With OFR2, we obtain for Ni2AuZn (P4/mmm, no. 123) a density of states N(E) averaged over approximately EF ± 0.4 eV of 0.910 states/eV per atom, a spin polarization near the Fermi level of -36.63 % and a maximum local spin moment of 0.312 μB.